We ran DFT (PBEsol) on a (101) slab of Rh$_{4}$Pt$_{5}$Zn (space group P4/mmm) (10.8 Å thin film) and found that its N(E) within ~0.2 eV of E$_{F}$ is 1.527 states/eV per atom. When Y$_{11}$ScPd$_{2}$Ni$_{2}$ (space group P1) (near configuration) is calculated with r2SCAN meta-GGA, the closest separation of the Sc atom pair is 3.440 Å.